Within GAM, Ca₄PoTe₃ (Pm3̄m) is found to have a reciprocal of the direction-averaged inverse hole effective mass of 0.317 m₀, a G_VRH of 20.16 GPa, an isotropic Young's modulus in the Voigt–Reuss–Hill (VRH) scheme of 49.84 GPa, a frequency of the highest optical mode at Γ in the computed cell of 149.2 cm^-1, an E_mix (ref. CaPo and CaTe, both Fm3̄m) of 6.295 meV per atom and an isotropic Poisson ratio (VRH) of 0.236.
A sheet of HfPt2S2Se4 (C2/m) (1 layer) was studied in rev-vdW-DF2, where its reciprocal of the direction-averaged inverse hole effective mass equals 0.849 m₀.
Within r2SCAN, CoAgCs₂I₄Cl₂ (C2/m) (remark: doubtful) is found to have a reciprocal of the direction-averaged inverse hole effective mass of 1.772 m₀.
Within r2SCAN, Na₂RbSbO₄ (I4̄2m) (remark: doubtful) is found to have a reciprocal of the direction-averaged inverse hole effective mass of 3.483 m₀.
CaCu2GeS4 (I-42m) was studied in r2SCAN+rVV10, where its reciprocal of the direction-averaged inverse hole effective mass equals 0.948 m₀.
Within r2SCAN+rVV10, ordered MoSe₀.₇₅Te₁.₂₅ (Cm) is found to have a reciprocal of the direction-averaged inverse hole effective mass of 1.529 m₀.
TeSO₄ (Ima2) was studied in PBEsol, where its reciprocal of the direction-averaged inverse hole effective mass equals 2.623 m₀.
Within GLLB-SC, Ga3SiCP3 (Pm) is found to have a reciprocal of the direction-averaged inverse hole effective mass of 0.346 m₀.
Within PBEsol, hexagonal SrNiO3 (P63/mmc) is found to have a reciprocal of the direction-averaged inverse hole effective mass of 3.223 m₀ and a frequency of the highest optical mode at Γ in the computed cell of 668.9 cm^-1.
Cd₂SiGeP₄ (I4̄) was studied in MS1, where its reciprocal of the direction-averaged inverse hole effective mass equals 0.308 m₀.
Within optB88-vdW, a sheet of MoSSe (R3m) (4 layers) is found to have a reciprocal of the direction-averaged inverse hole effective mass of 0.769 m₀.
Ba₂N₆BrCl (Pm) was studied in PBEsol, where its reciprocal of the direction-averaged inverse hole effective mass equals 4.947 m₀, its optical transition energy (median) equals 7.483 eV and its E_mix (ref. BaN₃Cl and BaN₃Br, both P21/m) equals 4.060 meV per atom.